DFT results

crystal & symmetry & case & theory & remark & defect formation energy [eV] \\
\hline
W2Mo3S3Se7 & Cm & neutral S-on-Mo antisite (next to 6 Se), 30-atom cell, from the pure elements & r²SCAN+D3(BJ) & - & 5.2 \\
ZrHfS3Se & P3m1, No. 156 & neutral S vacancy (site 2 of 3), relative to the pure elements, supercell of 24 atoms & r²SCAN+D3(BJ) & - & 4.7 \\
TaAgS3 & Cmcm, No. 63 & neutral Cu interstitial, relative to the pure elements, supercell of 30 atoms & PET-OMat-S (machine-learned potential) & - & 0.6 \\
ordered NaBr0.75Cl0.25 & P4/mmm, No. 123 & neutral Xe interstitial, (001) biaxial strain ε = +1%, 32-atom cell, relative to the pure elements & PBEsol+D3(BJ) & doubtful: it includes the strain energy of another functional's geometry & 2.1 \\
Cr2F5 (dichromium pentafluoride) & C2/c, No. 15 & neutral Cr vacancy (4-fold site), 28-atom supercell, Cr-rich conditions & DFT-PBEsol & - & 1.2 \\
ordered In0.5Al0.5N & P3m1, No. 156 & neutral Li interstitial, biaxially strained by +1.5% in the (0001) plane (ordered-cell indices), supercell of 36 atoms, chemical potentials of the pure elements & DFT-PBEsol & doubtful: it includes the strain energy of another functional's geometry & 0.7 \\
W2SiGe & Pmm2 & neutral Si vacancy, 32-atom cell, from the pure elements & DFT-PBE & - & 3.3 \\
In3Ga3As4Sb2 & P1 & neutral In-on-Ga antisite (next to 3 As and 1 Sb), 24-atom cell, from the pure elements & DFT-PBE & doubtful: it includes the strain energy of another functional's geometry & 0.3 \\
WGeSi & I4mm & neutral Ge vacancy, 27-atom cell, from the pure elements & DFT-PBEsol & - & 2.1 \\
AlIn3Sc3N7 & Cm, No. 8 & neutral Sc vacancy (site 2 of 3), relative to the pure elements, supercell of 28 atoms & DFT-r2SCAN & doubtful: it includes the strain energy of another functional's geometry & 9.5 \\
ordered Ga0.5In0.5Sb & P3m1, No. 156 & neutral In vacancy, relative to the pure elements, supercell of 36 atoms & DFT-PBE & - & 1.8 \\
Au5Sr & P6/mmm, No. 191 & neutral Sr vacancy, 54-atom supercell, Au-rich conditions & DFT-r2SCAN & - & 0.3 \\
Sb2SeTe2 & R3m, No. 160 & neutral Sb on the Te site (3-fold site), relative to the pure elements, supercell of 35 atoms & SevenNet-0+D3(BJ) (machine-learned potential) & - & 0.4 \\
NbSiC2 & R3m, No. 160 & neutral Si vacancy, relative to the pure elements, supercell of 28 atoms & DFT-r2SCAN & - & 3.3 \\
ReMo2TaS8 & Pmm2, No. 25 & neutral Re self-interstitial, relative to the pure elements, supercell of 24 atoms & DFT-r2SCAN & doubtful: it includes the strain energy of another functional's geometry & 4.5 \\
MoNbSe4 & P-6m2, No. 187 & neutral Mo on the Se site (next to 3 Mo), relative to the pure elements, supercell of 24 atoms & rev-vdW-DF2 & - & 4.5 \\
moncheite (platinum ditelluride) & - & neutral H interstitial, 27-atom supercell, Pt-rich conditions & r²SCAN+SOC & doubtful: it includes the strain energy of another functional's geometry & 0.9 \\
ordered PbS0.8Se0.2 & C2/m, No. 12 & neutral Se on the S site (site 2 of 2), relative to the pure elements, supercell of 30 atoms & DFT-PBE & doubtful: it includes the strain energy of another functional's geometry & 0.1 \\
GeSi3 & P3m1 & neutral Ge vacancy (site 1 of 3), 48-atom cell, Si-rich & SevenNet-l3i5 (machine-learned potential) & - & 2.5 \\
Al2GaIn3P6 & P3m1, No. 156 & neutral In vacancy (site 1 of 3), relative to the pure elements, supercell of 36 atoms & DFT-PBE & doubtful: it includes the strain energy of another functional's geometry & 3.2 \\
ordered Si0.5Ge0.5O2 & Cmmm, No. 65 & neutral Ge vacancy, 24-atom supercell at -2.25% (001) epitaxial strain ({001} in tetragonal indexing), pure-element chemical potentials & MACE-MPA-0 (machine-learned potential) & - & 10.2 \\
ordered Si0.75Ge0.25O2 & C2, No. 5 & neutral Ge on the Si site (site 2 of 2), relative to the pure elements, supercell of 24 atoms & DFT-PBE & doubtful & 3.5 \\
Sn2CdAu & P-3m1, No. 164 & neutral H interstitial, relative to the pure elements, supercell of 36 atoms & DFT-PBEsol & - & 0.6 \\
CuP2 & P21/c & neutral Cu vacancy, 24-atom cell, P-rich & RPBE & doubtful: it includes the strain energy of another functional's geometry & 0.4 \\
ordered GaAs0.5Sb0.5 & R3m, No. 160 & neutral Ga vacancy (next to 4 As), relative to the pure elements, supercell of 32 atoms & r²SCAN+D3(BJ)-ATM & doubtful: it includes the strain energy of another functional's geometry & 3.3 \\
ordered In0.5Ga0.5S & P-3m1, No. 164 & neutral S on the Ga site, (0001) biaxial strain ε = +0.75%, 32-atom cell, relative to the pure elements & DFT (LDA) & doubtful: it includes the strain energy of another functional's geometry & 2.1 \\
ordered GaSb0.25As0.75 & P3m1, No. 156 & neutral Sb vacancy, relative to the pure elements, supercell of 32 atoms & RPBE+D3 & doubtful: it includes the strain energy of another functional's geometry & 2.0 \\
GaBP2 & R3m & neutral P vacancy (next to 3 B and 1 Ga), 28-atom cell, from the pure elements & DFT-r2SCAN & doubtful: it includes the strain energy of another functional's geometry & 3.6 \\
GeSi11 & P3m1 & neutral Si vacancy (site 9 of 11), 36-atom cell, Si-rich & rVV10 & doubtful: it includes the strain energy of another functional's geometry & 3.3 \\
YHg & Pm-3m & neutral Hg vacancy, 32-atom cell, Y-rich & DFT-r2SCAN & - & 0.5 \\
ordered AlAs0.5Sb0.5 & P1, No. 1 & neutral Sb on the Al site (site 4 of 6), relative to the pure elements, supercell of 24 atoms & DFT-PBE & - & 1.8 \\
Ge3Si & Cm & neutral Si vacancy (site 1 of 3), 36-atom cell, Ge-rich & DFT-PBEsol & doubtful & 2.2 \\